DFT results

Task: estimate the PBEsol result for Ca substituting for Na in NaNiSO4F (C2/c) (1 in 4) (remark: not the ground state).
Answer: ΔE_sub -2.20 eV

Task: estimate the HSE06 result for the (001) surface of PdAg2 (I4/mmm) (17.8 Å film).
Answer: computed energy gap 0.00 eV

Q: What does r²SCAN+D3(BJ)-ATM give for As substituting for O (2-fold site) in Rb3NaW2O8 (P-3m1) (1 in 16) (remark: doubtful: the cell's symmetry or starting geometry may have kept it from a lower structure)?
A: The computed largest energy gap near the Fermi level is 2.625 eV and the computed occupied-unoccupied gap is 0.000 eV.

Task: estimate the PET-OMat-S (machine-learned potential) result for substitutional silicon on the nitrogen site (site 1 of 3) in CrBa5N5 (C2/m, No. 12) (1 of 20 replaced).
Answer: ΔE_sub 2.01 eV